DFT results

| Compound | Space group | System | Theory | Remark | Result |
|---|---|---|---|---|---|
| C<sub>2</sub>N<sub>2</sub>NbTi<sub>5</sub> | C2, No. 5 | (001) in-plane biaxial strain of -1% | r²SCAN | - | cell length a 9.015 Å; b-axis lattice constant 5.238 Å; lattice constant c 5.773 Å; density ρ 5.499 g cm⁻³; mean nearest-neighbor separation 2.090 Å; smallest first-neighbour distance of nitrogen 2.080 Å |
| Ge5SiN8 | F-43m | -3% biaxial strain in the (001) plane | PET-MAD-S 1.6+D3(BJ) (machine-learned potential) | - | strain energy per atom 27.16 meV per atom; direction-averaged in-plane stress σ<sub>ip</sub> (positive for tension) -16.09 GPa |
| HfO<sub>6</sub>SnSr<sub>2</sub> | P4/mmm, No. 123 | - | GGA-PBEsol | - | stiffness matrix element C33 342.9 GPa; stiffness matrix element C44 83.14 GPa |
| F<sub>2</sub>Sn | P4<sub>1</sub>2<sub>1</sub>2, No. 92 | under uniaxial strain of -0.8% in the [100] direction | GGA-PBE | without LO-TO splitting | maximum zone-center phonon frequency (no LO-TO splitting) 414 cm⁻¹ |
| L21 Co<sub>2</sub>FeIn | - | at p = 6 GPa | r²SCAN | - | net spin moment 1.34 μB per atom |
| HgPbS<sub>2</sub> | R3m, No. 160 | - | LDA | - | conduction-band effective mass 0.19 m_e |
| cubic SrSnO3 | Pm-3m | - | LDA | doubtful | harmonic average of the effective mass of holes over crystal directions 1.112 m_e |
| Ba<sub>2</sub>Co<sub>2</sub>O<sub>5</sub> | Ima2, No. 46 | - | PBE+U | - | E<sub>form</sub> -2.11 eV atom⁻¹ |